First-principles data

Ga(NMe2)3 adsorbed on hydroxylated β-Ga2O3(010), with 5.8 terminal OH and 5.8 bridging OH per nm², coverage 0.73 per nm², intact | rev-vdW-DF2//r2SCAN+rVV10 (remark: not checked against measurements; counts from the monomer, though the vapour can be largely dimers; at best metastable, as a reacted form is lower in r2SCAN+rVV10) | adsorption energy (negative if bound) -1.63 eV
[Cu(C$_2$O$_4$)$_2$]3- (solvent: water), distorted T-shaped, singlet, ligand bound by 3 carboxyl O; ligand, in any protonation state: oxalate | B3LYP-D4/C-PCM with no outer waters | zero-point energy 131.4 kJ/mol | coordination number of Cu 3
(Mg, Ti) co-doped layered hexagonal GaN with 8.33% Mg and 8.33% Ti on the cation sites, layers held flat, zero external stress, random alloy modelled by one Ga$_{40}$Mg$_4$Ti$_4$N$_{48}$ SQS | r2SCAN meta-GGA (remark: not checked against measurements) | energy relative to the wurtzite phase 359.5 meV per formula unit
tetragonal (P42/nmc) HfO2 with Gd on 12.5% of the cation sites and compensating vacancies on 3.12% of the O sites, clamped to the polar phase's (001) plane at 0% biaxial strain, in its own lowest orientation, one quasi-random Hf28Gd4O62 cell | r2SCAN+rVV10 (remark: the tetragonal cell is distorted, and is tetragonal only on average) | volume per cation site 34.06 Å³ | mean in-plane stress (positive if tensile) 0.7 GPa
amorphous InGaZnO$_4$ (a-InGaZnO$_4$), O atom (neighbours Ga at 1.89 Å (which has 4 O), Ga at 1.91 Å (5 O), Zn at 2.02 Å (4 O); 2.48 Å from the defect) at interstitial H (charge -1; as H on metal; nearest metals Zn at 1.6 Å, Ga at 1.7 Å, Zn at 3.0 Å, Zn at 3.2 Å and Ga at 3.3 Å) | HSE06 on r2SCAN geometries (remark: such values missed their lab check; a learned potential made the glass; usually not the lowest form at this charge) | quadrupole coupling C_Q of ¹⁷O 5.60 MHz | field-gradient asymmetry η 0.14
AlN, W substituting for Al (WAl), charge +3, defect conc. 1E20 cm-3, w/o free-carrier scattering | r2SCAN + T-matrix and Boltzmann transport (remark: this method missed its lab check on dopants that give free carriers; the defect's scattering is probably a little low) | lattice thermal conductivity at 300 K (perpendicular to c) 87.6 W/(m K) | lattice thermal conductivity at 300 K (along c) 88.8 W/(m K)
the Σ19 (32-50) twin boundary in WC-type WC | r2SCAN meta-GGA | shortest C-C distance 2.45 Å | shortest C-W distance 2.04 Å | shortest W-W distance 2.73 Å
Ga-alloyed Ta(110), with a top-layer Ga fraction of 0.25 | DFT (PBEsol) (remark: the added element's arrangement is assumed) | work function 4.47 eV